At the LAK with a full core hole on r2SCAN geometries level, an O atom (neighbours Zn at 1.97 Å (which has 4 O), Zn at 2.01 Å (3 O), Zn at 2.03 Å (4 O), In at 2.17 Å (6 O); 3.1 Å from the defect) at an O vacancy (charge 0; the missing O was bonded to 1 Ga and 2 Zn; nearest metals Ga at 1.5 Å, Zn at 1.6 Å, Zn at 2.0 Å, Zn at 3.5 Å and Zn at 3.6 Å) in amorphous In-Ga-Zn-O (In:Ga:Zn = 1:1:2) (convolved with a 1 eV broadening function, energies calibrated on the observed peak of ZnO) (remark: such values missed their lab check; a learned potential made the glass) shows an onset of the O K-edge absorption (where the cross-section reaches 0.25 Mb) of 531.80 eV, a centroid of the O K-edge absorption (over 528 to 548 eV) of 538.42 eV, a peak energy of the O K-edge absorption (1st of 3 peaks) of 534.1 eV, a peak energy of the O K-edge absorption (2nd of 3 peaks) of 538.4 eV and a peak energy of the O K-edge absorption (3rd of 3 peaks) of 541.9 eV. According to r2SCAN with a full core hole, an O atom (neighbours Zn at 1.96 Å (which has 4 O), Zn at 1.98 Å (4 O), In at 2.05 Å (4 O); 2.93 Å from the defect) at an O vacancy (charge +2; the missing O was bonded to 1 In and 2 Zn; nearest metals Zn at 1.9 Å, Zn at 2.3 Å, In at 2.4 Å, Zn at 3.3 Å and In at 3.3 Å) in amorphous InGaZnO4 (cooled at 270 K/ps) (1 eV broadening, energy scale calibrated to ZnO's measured peak) (remark: such values missed their lab check; a learned potential made the glass) has an onset of the O K-edge absorption (where the cross-section reaches 0.25 Mb) of 530.27 eV, a centroid of the O K-edge absorption (over 528 to 548 eV) of 538.61 eV, a peak energy of the O K-edge absorption (1st of 4 peaks) of 533.4 eV, a peak energy of the O K-edge absorption (2nd of 4 peaks) of 537.3 eV, a peak energy of the O K-edge absorption (3rd of 4 peaks) of 542.5 eV and a peak energy of the O K-edge absorption (4th of 4 peaks) of 546.7 eV. According to r2SCAN with half a core hole, an O atom (neighbours In at 2.16 Å (which has 5 O), In at 2.16 Å (5 O), Ga at 2.17 Å (5 O), In at 2.24 Å (6 O)) in amorphous In-Ga-Zn-O (In:Ga:Zn = 3:1:2) (defect-free quenched configuration #4, spectral broadening 1 eV, measured ZnO peak used as the energy calibration standard) (remark: such values missed their lab check; a learned potential made the glass) has an onset of the O K-edge absorption (where the cross-section reaches 0.25 Mb) of 530.70 eV, a centroid of the O K-edge absorption (over 528 to 548 eV) of 538.66 eV, a peak energy of the O K-edge absorption (1st of 3 peaks) of 533.2 eV, a peak energy of the O K-edge absorption (2nd of 3 peaks) of 535.4 eV and a peak energy of the O K-edge absorption (3rd of 3 peaks) of 539.6 eV. According to LAK with a full core hole on r2SCAN geometries, an O atom (neighbours Ga at 1.84 Å (which has 4 O), Zn at 1.94 Å (4 O), In at 2.03 Å (6 O)) in amorphous In-Ga-Zn-O (In:Ga:Zn = 2:1:1) (defect-free quenched configuration #3, spectral broadening 1 eV, measured ZnO peak used as the energy calibration standard) (remark: such values missed their lab check; a learned potential made the glass) has an onset of the O K-edge absorption (where the cross-section reaches 0.25 Mb) of 532.08 eV, a centroid of the O K-edge absorption (over 528 to 548 eV) of 538.74 eV, a peak energy of the O K-edge absorption (1st of 2 peaks) of 534.4 eV and a peak energy of the O K-edge absorption (2nd of 2 peaks) of 538.3 eV. According to r2SCAN with a full core hole, an O atom (neighbours In at 2.08 Å (which has 6 O), In at 2.12 Å (5 O), In at 2.17 Å (5 O)) in amorphous In-Ga-Zn oxide (In:Ga:Zn = 10:1:1) (defect-free, quenched sample 4, 1 eV broadening, energy scale calibrated to ZnO's measured peak) (remark: such values missed their lab check; a learned potential made the glass) has an onset of the O K-edge absorption (where the cross-section reaches 0.25 Mb) of 530.87 eV, a centroid of the O K-edge absorption (over 528 to 548 eV) of 538.38 eV, a peak energy of the O K-edge absorption (1st of 5 peaks) of 532.5 eV, a peak energy of the O K-edge absorption (2nd of 5 peaks) of 536.7 eV, a peak energy of the O K-edge absorption (3rd of 5 peaks) of 539.4 eV and a peak energy of the O K-edge absorption (4th of 5 peaks) of 542.1 eV. At the LAK with a full core hole on r2SCAN geometries level, an O atom (neighbours Ga at 1.82 Å (which has 4 O), Ga at 1.89 Å (5 O), In at 2.09 Å (5 O); 2.66 Å from the defect) at an O vacancy (charge 0; the missing O was bonded to 1 In, 2 Ga and 1 Zn; nearest metals Ga at 1.6 Å, In at 1.7 Å, Ga at 2.5 Å, Zn at 2.6 Å and In at 3.8 Å) in amorphous In-Ga-Zn-O (In:Ga:Zn = 1:2:1) (convolved with a 1 eV broadening function, energies calibrated on the observed peak of ZnO) (remark: such values missed their lab check; a learned potential made the glass) shows an onset of the O K-edge absorption (where the cross-section reaches 0.25 Mb) of 532.26 eV, a centroid of the O K-edge absorption (over 528 to 548 eV) of 538.82 eV, a peak energy of the O K-edge absorption (1st of 3 peaks) of 534.2 eV, a peak energy of the O K-edge absorption (2nd of 3 peaks) of 537.7 eV and a peak energy of the O K-edge absorption (3rd of 3 peaks) of 540.2 eV. According to r2SCAN with a full core hole, an O atom (neighbours In at 2.07 Å (which has 5 O), Zn at 2.08 Å (4 O), In at 2.11 Å (6 O), In at 2.18 Å (6 O)) in amorphous In-Ga-Zn-O (In:Ga:Zn = 2:1:2) (defect-free quenched configuration #4, spectral broadening 1 eV, measured ZnO peak used as the energy calibration standard) (remark: such values missed their lab check; a learned potential made the glass) has an onset of the O K-edge absorption (where the cross-section reaches 0.25 Mb) of 532.01 eV, a centroid of the O K-edge absorption (over 528 to 548 eV) of 538.31 eV, a peak energy of the O K-edge absorption (1st of 2 peaks) of 533.9 eV and a peak energy of the O K-edge absorption (2nd of 2 peaks) of 537.6 eV. According to r2SCAN with a full core hole, an O atom (neighbours Ga at 1.82 Å (which has 4 O), Ga at 1.84 Å (5 O), Ga at 1.85 Å (4 O)) in Ga2O3 (amorphous) (defect-free quenched configuration #1, spectral broadening 1 eV, measured ZnO peak used as the energy calibration standard) (remark: such values missed their lab check; a learned potential made the glass) has an onset of the O K-edge absorption (where the cross-section reaches 0.25 Mb) of 533.62 eV, a centroid of the O K-edge absorption (over 528 to 548 eV) of 539.24 eV, a peak energy of the O K-edge absorption (1st of 2 peaks) of 537.7 eV and a peak energy of the O K-edge absorption (2nd of 2 peaks) of 545.0 eV. According to r2SCAN with a full core hole, an O atom (neighbours Zn at 1.90 Å (which has 4 O), Zn at 1.91 Å (4 O), In at 2.00 Å (4 O); 3.73 Å from the defect) at an O vacancy (charge +2; the missing O was bonded to 1 Ga and 2 Zn; nearest metals Ga at 1.8 Å, Zn at 2.6 Å, Zn at 3.0 Å, Zn at 3.3 Å and Zn at 3.5 Å) in amorphous In-Ga-Zn-O (In:Ga:Zn = 1:3:6) (convolved with a 1 eV broadening function, energies calibrated on the observed peak of ZnO) (remark: such values missed their lab check; a learned potential made the glass; includes a lasting rearrangement of the glass) has an onset of the O K-edge absorption (where the cross-section reaches 0.25 Mb) of 531.34 eV, a centroid of the O K-edge absorption (over 528 to 548 eV) of 538.42 eV, a peak energy of the O K-edge absorption (1st of 4 peaks) of 535.8 eV, a peak energy of the O K-edge absorption (2nd of 4 peaks) of 536.9 eV, a peak energy of the O K-edge absorption (3rd of 4 peaks) of 543.7 eV and a peak energy of the O K-edge absorption (4th of 4 peaks) of 546.2 eV. According to LAK with a full core hole on r2SCAN geometries, an O atom (neighbours Zn at 1.98 Å (which has 4 O), Zn at 1.99 Å (4 O), In at 2.12 Å (6 O), In at 2.38 Å (6 O)) in amorphous In-Zn oxide (In:Zn = 1:1) (defect-free, quenched sample 3, 1 eV broadening, energy scale calibrated to ZnO's measured peak) (remark: such values missed their lab check; a learned potential made the glass) has an onset of the O K-edge absorption (where the cross-section reaches 0.25 Mb) of 531.80 eV, a centroid of the O K-edge absorption (over 528 to 548 eV) of 538.26 eV, a peak energy of the O K-edge absorption (1st of 2 peaks) of 533.7 eV and a peak energy of the O K-edge absorption (2nd of 2 peaks) of 538.5 eV. At the LAK with a full core hole on r2SCAN geometries level, an O atom (neighbours Zn at 1.99 Å (which has 4 O), Zn at 2.05 Å (4 O), In at 2.12 Å (5 O), In at 2.20 Å (6 O)) in amorphous In-Ga-Zn-O (In:Ga:Zn = 5:1:6) (defect-free quenched configuration #1, spectral broadening 1 eV, measured ZnO peak used as the energy calibration standard) (remark: such values missed their lab check; a learned potential made the glass) shows an onset of the O K-edge absorption (where the cross-section reaches 0.25 Mb) of 531.86 eV, a centroid of the O K-edge absorption (over 528 to 548 eV) of 538.42 eV, a peak energy of the O K-edge absorption (1st of 2 peaks) of 534.2 eV and a peak energy of the O K-edge absorption (2nd of 2 peaks) of 538.4 eV. At the LAK with a full core hole on r2SCAN geometries level, an O atom (neighbours Ga at 1.90 Å (which has 6 O), Zn at 1.96 Å (5 O), In at 2.02 Å (5 O); 3.18 Å from the defect) at an O vacancy (charge +2; the missing O was bonded to 3 In and 1 Zn; nearest metals In at 2.4 Å, In at 2.6 Å, Zn at 2.6 Å, In at 2.7 Å and In at 3.3 Å) in amorphous In-Ga-Zn-O (In:Ga:Zn = 4:1:1) (convolved with a 1 eV broadening function, energies calibrated on the observed peak of ZnO) (remark: such values missed their lab check; a learned potential made the glass) shows an onset of the O K-edge absorption (where the cross-section reaches 0.25 Mb) of 531.02 eV, a centroid of the O K-edge absorption (over 528 to 548 eV) of 538.89 eV, a peak energy of the O K-edge absorption (1st of 4 peaks) of 534.6 eV, a peak energy of the O K-edge absorption (2nd of 4 peaks) of 537.3 eV, a peak energy of the O K-edge absorption (3rd of 4 peaks) of 539.1 eV and a peak energy of the O K-edge absorption (4th of 4 peaks) of 541.0 eV. According to LAK with a full core hole on r2SCAN geometries, an O atom (neighbours In at 2.11 Å (which has 5 O), In at 2.14 Å (6 O), In at 2.18 Å (5 O); 2.56 Å from the defect) at an O vacancy (charge +2; the missing O was bonded to 1 In, 2 Ga and 1 Zn; nearest metals In at 2.2 Å, Ga at 2.2 Å, Ga at 2.4 Å, Zn at 3.1 Å and Ga at 3.2 Å) in amorphous In-Ga-Zn-O (In:Ga:Zn = 4:2:3) (convolved with a 1 eV broadening function, energies calibrated on the observed peak of ZnO) (remark: such values missed their lab check; a learned potential made the glass; the structure isn't a minimum in HSE06) has an onset of the O K-edge absorption (where the cross-section reaches 0.25 Mb) of 531.26 eV, a centroid of the O K-edge absorption (over 528 to 548 eV) of 537.92 eV, a peak energy of the O K-edge absorption (1st of 2 peaks) of 532.8 eV and a peak energy of the O K-edge absorption (2nd of 2 peaks) of 538.0 eV.